First-principles data

SevenNet-0 (machine-learned potential) gives CsTlTiCl5Br (Imm2) a frequency of the lowest Γ-point optical mode (negative values denote imaginary frequencies) of 13.84 1/cm.
PBEsol gives FrLiMgTeSe (C222_1) (remark: doubtful) a hole effective mass (harmonic mean over directions) of 1.430 m0.
HSE06+D3 predicts that RhGaBr6 (C2) has a calculated energy band gap of 3.04 eV.
PBEsol predicts that Zr2BiSb (R3m) (-2.25% strain along [0001], no Poisson relaxation) has a N(E) within ~0.2 eV of EF of 0.280 states/eV per atom, a Fermi velocity averaged over the Fermi surface of 3.090 10⁵ m/s, a strain energy Es of 5.698 meV per atom and a σ_uniaxial (tensile > 0) of -3.315 GPa.
TASK gives ordered Zr0.5Ti0.5GeO4 (Immm) a calculated direct gap Eg,dir of 2.408 eV.
rev-vdW-DF2 gives sulfur (Cmme) (at 4 gigapascals) a frequency of the lowest Γ-point optical mode (negative values denote imaginary frequencies) of 111.1 1/cm.
HSE06 predicts that ordered Li0.5Na0.5AgSe (P-3m1) has a formation energy from the elements of -0.70 eV atom⁻¹.
PET-OMat-S (machine-learned potential) predicts that Ga4Pb (I4/m) has a formation energy from the elements of 0.05 eV atom⁻¹.
HSE06 predicts that Sb3Te2 (R-3m) has a N(E) within ~0.2 eV of EF of 0.548 states/eV per atom.
PBE0 predicts that Ag2ZnGeTe4 (I-4) (shear strain of +1.2% between the [100] and [001] directions) has a calculated energy band gap of 1.45 eV.
SevenNet-l3i5+D3(BJ) (machine-learned potential) gives ordered CuIn0.5Al0.5Se2 (I-4) (ε_biax = -0.75% in the (001) plane) (remark: without LO-TO splitting) a highest Γ-point phonon frequency of 348 1/cm.
PET-OMat-S (machine-learned potential) predicts that TaWNb2C4 (P3m1) has a volume per atom of 11.4 Å^3/atom.
LDA predicts that AgHfNbO5 (C2/c) (remark: doubtful: it includes the strain energy of another functional's geometry) has a formation energy from the elements of -2.71 eV atom⁻¹.
r²SCAN predicts that vanadyl arsenate (P4/nmm) has an average electronic part of the relative permittivity of 4.047, a n_avg (long-wavelength limit, mean over directions) of 2.012 and an extraordinary minus ordinary refractive index of -0.466.
HSE06 predicts that La2ZnNiO6 (R-3) (using the La2ZnPtO6 cell parameters) has an average nearest-neighbor distance of 2.040 Å and an avg. NN distance at the Ni site (6 neighbors) of 1.910 Å.
AM05 predicts that NbPd2Al (P4/mmm) has a N(E) within ~0.2 eV of EF of 0.597 states/eV per atom and a Fermi velocity averaged over the Fermi surface of 4.711 10⁵ m/s.